First-principles data

3C-SiC (#216), F substituting for C (FC), charge state +3 by r²SCAN (remark: rough, as a distortion around the defect is nearly unstable) → on-site IFC of F (softest axis) 3.2 eV/Å², middle eigenvalue of the on-site force-constant matrix of F 3.2 eV/Å², largest eigenvalue of the on-site force-constant matrix of F 4.1 eV/Å²